Calculated properties

compound & system & functional & remark & result \\
\hline
Al(CH3CH(CH2)CH3)I2 fragment on the aluminum-terminated Al3Ti(110) surface & - & detailed balance with unit sticking on RPBE//rev-vdW-DF2 & the same calculation in rev-vdW-DF2 missed its lab check on binding energies; an adsorbate has partly split; some starts fell apart, so it may be short-lived & log10 of the desorption rate constant in s⁻¹ (200 °C) 9.9; log10 of the desorption rate constant in s⁻¹ (300 °C) 11.3; log10 of the desorption rate constant in s⁻¹ (400 °C) 12.2 \\
Si(110), with one F on each top Si atom & etch step (*Si)SiF3 + *Si-F → *Si-*Si + SiF4(g) (SiF4 leaving, with a neighbour's F; once the site has reacted with 2 F2), 1.25 nm² cell & RPBE//r2SCAN+rVV10 & not checked against measurements; may include the relief of strain in an etched pit & reaction energy (to the adsorbed products, before desorption) -2.16 eV \\